Computed values

Crystal	Symmetry	System	Functional	Remark	Result
rhombohedral In2Hf7N8	No. 166	-	r2SCAN	-	average volume per atom 13 Å³/atom
SrAg15CuCd7Ge8Se32	P1	-	HSEsol	-	formation enthalpy -0.4 eV per atom
orthorhombic K2MgZnAs2	No. 72	v_As center	the study of a defect in DD-RSH-CAM (with r2SCAN+rVV10's lattice and size correction)	-	depth of the defect donor level below the conduction band edge (DD-RSH-CAM functional) 0.27 eV; separation of the deepest V_As level from E_V or E_C, whichever is closer (DD-RSH-CAM) 0.45 eV
LiCa4B3N6	Im-3m	-	r2SCAN+rVV10	-	modulus of elasticity in shear 54 GPa; Young's modulus 136 GPa
tetragonal CsLi2Pt6In9	No. 129	-	r2SCAN	-	B_0 53 GPa
orthorhombic NiPd2Al2Si	No. 19	-	r2SCAN	-	crystallographic density D_x 7.32 g/cm^3; decomposition energy (negative if stable) 78 meV atom⁻¹; cohesive energy 4.82 eV per atom; DOS(E_F) 0.25 per eV per atom
orthorhombic W2GaB2	No. 59	-	r2SCAN	-	net magnetic moment μ 0.0 μ_B/atom
trigonal CuNiTe2	No. 156	-	r2SCAN	-	formation enthalpy -0.1 eV per atom
eta-MgZn2	-	(10-10) surface	the study of adsorption in HSE06+D4 (starting from r2SCAN's structures)	-	adsorption energy ΔE_Cl calculated with HSE06+D4 -1.92 eV; ΔE_ads(OH) at the HSE06-D4 level -1.39 eV; difference in adsorption energies (Cl minus OH) at the HSE06-D4 level -0.53 eV
triclinic Mg23ON15H	No. 1	-	r2SCANh	-	crystallographic density D_x 2.69 g/cm^3
orthorhombic K3LaAs2	No. 72	-	HSE06	-	calculated band gap E_g 1.4 eV
Bi3SbS6	Pc	-	an optimally tuned hybrid (PBE-based, with a spin-orbit correction)	-	excess of the minimum direct energy gap over E_g as predicted by the optimally tuned hybrid 0.06 eV
cubic Hf15Re9Ir8	No. 216	-	r2SCAN	-	average volume per atom 17 Å³/atom
Sc7O6N2	Cmcm	(130) surface	r2SCAN	-	electron work function 1.8 eV
monoclinic Ca2NiHfO6	No. 14	(001) surface, nonmagnetic calculation	r2SCAN	may be polar	surface energy γ 1.7 J/m2
cubic Ag3VTe4	No. 215	-	r2SCAN+rVV10	-	average volume per atom 32 Å³/atom
tetragonal ZnInGaP4H4	No. 82	-	HSE06	-	calculated min. direct gap 2.80 eV; crystallographic density D_x 3.21 g/cm^3; decomposition energy (negative if stable) 30 meV atom⁻¹
Cs2Sr2Nb3O10	I4/mmm	-	r2SCAN+rVV10	-	modulus of elasticity in shear 56 GPa; Young's modulus 140 GPa
hexagonal MoReN	No. 186	-	r2SCAN	-	average volume per atom 12 Å³/atom
Mg3CdTe4	P-4m2	(114) surface	r2SCAN	-	ionization potential (IP) 5.9 eV
rhombohedral PtTe6	No. 148	(10-11) surface	r2SCAN+rVV10	-	surface energy γ 0.4 J/m2
tetragonal Ba3SnS5	No. 130	(110) surface	r2SCAN	-	surface energy γ 0.6 J/m2
monoclinic Cd3Zn7Cl16	No. 6	-	r2SCAN+rVV10	-	net magnetic moment μ 0.0 μ_B/atom
tetragonal Ti3Fe9Al4	No. 123	(210) surface	r2SCAN	-	surface energy γ 2.2 J/m2
kyanite (Al2SiO5)	No. 2	-	r2SCAN	-	net magnetic moment μ 0.0 μ_B/atom
tetragonal RbThIr3Ge3	No. 129	-	r2SCAN+rVV10	-	net magnetic moment μ 0.0 μ_B/atom
trigonal tungsten sulfide selenide (WSeS)	No. 159	-	optB86b-vdW	-	average volume per atom 20 Å³/atom
orthorhombic Sn2GeO6	No. 60	-	r2SCAN	-	modulus of elasticity in shear 104 GPa; Young's modulus 270 GPa
orthorhombic AgCu2PS4	No. 31	-	r2SCAN	-	crystallographic density D_x 4.43 g/cm^3; decomposition energy (negative if stable) -2 meV atom⁻¹; cohesive energy 3.57 eV per atom
Cu6SnO8	Fm-3m	-	r2SCAN+U	-	formation enthalpy -1.0 eV per atom
rhombohedral Cd4(OH)BrCl4F2	No. 166	-	HSE06+D3	-	net magnetic moment μ 0.0 μ_B/atom
DyAl3C3	Pnma	(100) surface	r2SCAN+rVV10	may be polar	surface energy γ 2.1 J/m2